Simulation summary

[r2SCAN+rVV10] TiSi2 (111) [Fddd]/tetragonal Bi2MgO6 (100): minimum interfacial distance = 1.61 Å, potential step due to the interface dipole = -0.62 eV
[r2SCAN+rVV10] cubic Sc3InN (100)/tetragonal Mg2NF (001): minimum interfacial distance = 2.14 Å, potential step due to the interface dipole = 1.40 eV
[r2SCAN+rVV10] cubic NbC (100)/cubic CdTe (110): minimum interfacial distance = 2.47 Å, potential step due to the interface dipole = -0.73 eV
[r2SCAN+rVV10] cubic DyH2 (111)/tetragonal InGaP2 (100) [zincblende (110)]: minimum interfacial distance = 1.87 Å, potential step due to the interface dipole = -1.65 eV
[r2SCAN+rVV10] hexagonal WC (10-10)/tetragonal GeO2 (100): minimum interfacial distance = 2.10 Å, potential step due to the interface dipole = -1.85 eV
[r2SCAN+rVV10] hexagonal HfB2 (10-11)/tetragonal AgLaOS (001): minimum interfacial distance = 2.23 Å, potential step due to the interface dipole = -0.63 eV
[r2SCAN+rVV10] cubic Au (100)/tetragonal AuBr (001): minimum interfacial distance = 3.12 Å, potential step due to the interface dipole = 0.60 eV
[r2SCAN+rVV10] cubic Co2FeAl (100)/cubic ZnTe (100): minimum interfacial distance = 2.38 Å, potential step due to the interface dipole = -1.47 eV